Calculations on the As_{O} defect in baddeleyite-type hafnium(IV) oxide (threefold O site, charge +5, As relaxed off the site, like an interstitial beside a vacancy, no free-carrier scattering, 1e20 defects/cm³, averaged over directions) with PBEsol (partly with r2SCAN force constants) + T-matrix and Boltzmann transport (remark: the same calculation in r2SCAN missed its lab check on dopants that give free carriers; the host's anharmonic force constants fit less well than usual) yield a lattice thermal conductivity at 300 K (with only the defect's mass change) of 12.6 W/(m K).
With harmonic transition-state theory on rev-vdW-DF2, we obtain for breakdown of CHCN already adsorbed on Co/Si-terminated CoSi2(110) into CH* and CN* (remark: this method missed its lab check on barriers; the barrier may be too low, as DFT didn't follow the whole path) a log10 of the forward rate constant in s⁻¹ (200 °C) of 0.4, a log10 of the forward rate constant in s⁻¹ (300 °C) of 2.6, a log10 of the forward rate constant in s⁻¹ (400 °C) of 4.1 and a log10 of the backward rate constant in s⁻¹ (300 °C, per site at unit coverages) of 5.0.
With r2SCAN+rVV10, we obtain for Be/Ti co-doped zinc-blende AlN (8.33% Be and 8.33% Ti, as fractions of cation sites) (stress-free, one quasi-random Al40Be4Ti4N48 cell) a mean Bader charge of Al of 2.49 e, a mean Bader charge of Ti of 2.02 e, a mean Bader charge of Be of 1.73 e and a mean Bader charge of N of -2.39 e.
With r2SCAN on HSE06 geometries, we obtain for the Pt_{Si}-Ga_{Si} associate in diamond cubic elemental silicon (charge 0, spin 1/2, about Cs symmetry, nucleus: Si with 1 Pt at 2.33 Å and 3 Si at 2.35 to 2.39 Å, 2.33 Å from the atom with the most spin, mean of 2 alike) a net spin on the atom (in its Voronoi cell) of 0.063 electrons.
With r2SCAN meta-GGA, we obtain for the Si_{Ga}-Mn_{Ga} associate in wurtzite gallium mononitride (space group #186) (charge +1, Cs symmetry, local vibrational mode: the 8th highest of 8, in a phonon gap) (remark: its lab check passed, but had no case like this) a harmonic wavenumber of 387 cm-1 and a harmonic wavenumber (³⁰Si in place of ²⁸Si at the defect's Si) of 382 cm-1.
Calculations on an F atom (in F5W; bonded to W, and to La of the surface) of the adsorbed product of the step O-H* + WF6 → O-WF5* + HF on hydroxylated hexagonal La2O3(0001), with 10.0 OH per nm² (coverage 0.83 per nm²) with r2SCAN ΔSCF on r2SCAN+rVV10 geometries (remark: not checked against measurements; one of several forms of this termination; the surface is metastable, as it has a lower form; the product may have lower forms; a little less sure, as it converged slowly) yield a core-level F 1s binding-energy shift (relative to F bonded to W in gaseous WF6) of -5.70 eV and a final-state (screening) part of the F 1s shift (relative to F bonded to W in gaseous WF6) of -1.33 eV.
Calculations on one impact of a neutral 25 eV H atom on reconstructed a-SiO2 surface with F (incident along the normal, on a line that passes 0.56 Å from F 1.4 Å below the top and 0.92 Å from Si 2.3 Å below the top, slab at 0 K, depths below the host's highest atom, negative above it) with r2SCAN molecular dynamics (remark: one trajectory, not a mean; a learned potential made the glass) yield a gain in potential energy (at 68.4 fs) of 6.78 eV.
Calculations on polar orthorhombic (Pca21) ZrO2 with Mg on 3.12% of the cation sites and Mo on 3.12% of the cation sites (stress-free, one quasi-random Zr30MgMoO64 cell, lowest unconstrained path found for polarization reversal in 32 formula units) with HSE06 on r2SCAN+rVV10 geometries yield a calculated band gap (at the transition state) of 3.70 eV.
With r2SCAN+rVV10, we obtain for an F atom (in BF2; bonded to B) of reacted BF3 (split into BF2 (on N and Si) and F (on Si)) on bare β-Si3N4(0001) (coverage 0.67 per nm²) (remark: the surface is metastable, as it has a lower form; other products may be lower) a bond length F-B of 1.30 Å and a height above the adsorbate-free surface's top heavy atom of 2.2 Å.
Calculations on atomic I adsorbed on Ir(111) precovered with 1.9 (EtCp) per nm² (1.61 nm² cell) with rev-vdW-DF2 yield a net Bader charge on the adsorbate of -0.09 e, a work function change on adsorption of 0.08 eV and a highest harmonic wavenumber of the adsorbate of 104 cm-1.
With r2SCAN+rVV10, we obtain for a two-layer slab of CdI2-type ZnBr2 stacked parallel as AbC BcA (sites lettered from the bottom, anions in capitals) (remark: not checked against measurements) an energy relative to AbC AbC stacking of 0.79 meV per unit cell.
Calculations on a Ga atom (bonded to 5 O; 1.99 Å from the defect) at an O vacancy (charge +2; the missing O was bonded to 3 Ga; nearest metals Ga at 1.9 Å, Ga at 1.9 Å, Ga at 2.0 Å, Ga at 3.5 Å and Ga at 3.6 Å) in a-In-Ga-O (cation ratio In:Ga = 1:5) with r2SCAN meta-GGA (remark: not checked against measurements; a learned potential made the glass; without the cell's charged background, about 0.2 eV higher per unit of positive charge; with the core hole its sign may differ) yield an initial-state Ga 1s binding-energy shift (relative to its element's mean in the defect-free film) of 0.09 eV and an initial-state Ga 1s binding-energy shift (relative to the same atom without the defect) of -0.04 eV.
Calculations on a free-standing (111) film of 6 cation layers cut from polar orthorhombic (Pca21) ZrO2 (polar axis c, with 1 × (OH⁻ added on the positive face and H⁺ added on the negative face), doped with 2 N for O and 1 O vacancy per 46 Å² cell, dopants in the outermost cation layer at the polarization's positive face) with PBEsol on r2SCAN+rVV10 geometries (remark: the same calculation in r2SCAN+rVV10 missed its lab check; includes a lasting rearrangement of the host; the doped film is only metastable with the dopants in the middle) yield a segregation energy from the film's middle (negative if favorable) of -0.834 eV per N.
Calculations on the Mg_{Al}-Mg_{Al} associate in α-aluminum(III) oxide (space group #167) (charge +1, spin 3/2, about C1 symmetry, nucleus: Mg with 6 O at 1.94 to 2.18 Å, part of the defect, 1.99 Å from the atom with the most spin) with DD-PBE0 on HSE06 geometries (remark: the ground state is unsure) yield a quadrupole coupling eQVzz/h of ²⁵Mg of 12.7 MHz and a net spin on the atom (in its Voronoi cell) of 0.005 electrons.
With rev-vdW-DF2, we obtain for a bilayer of MoSSe (S-Mo-Se from the bottom) on MoSSe (Se-Mo-S from the bottom) midway between AbA BcB and AbA CaC stacking (at +2% biaxial strain, sites lettered from the bottom, anions in capitals) (remark: not checked against measurements; sensitive to the choice of valence shells) an energy relative to AbA BcB stacking of 18.87 meV per unit cell and an interlayer spacing between the facing atomic planes of 3.065 Å.
Calculations on BP (F-43m) with Si on 3.12% of the B sites (1.3×10²¹ cm⁻³) (periodic array of neutral dopants, at the undoped r2SCAN lattice, no spin-orbit coupling) with TASK on r2SCAN geometries (remark: the same calculation in HSE06 missed its lab check) yield a calculated change in the band gap on doping (between the host-like band edges) of -0.076 eV.